Computed values

- Mg7 O8 Zn1 in Cm, monoclinic, neutral vacancy on the O sublattice (site 7 of 8), 32-atom cell, from the pure elements: PBEsol defect formation enthalpy ΔH_f 6.1 eV
- Br6 Fr2 Sc1 Tl1 in Fm-3m, cubic: HSE06 lattice parameter along the a axis 11.73 Å
- (100) Ge1 Hf1 Te1 surface in P4/nmm, tetragonal, 3.8 Å film: r²SCAN (remark: doubtful: it includes the strain energy of another functional's geometry) surface energy 0.7 J m-2
- As3 Mg4 in I-43d, cubic, neutral vacancy on the Mg sublattice, 56-atom cell: optB88-vdW mean density of states in a window of roughly ±0.4 eV centred on E_F 0.536 states/eV per atom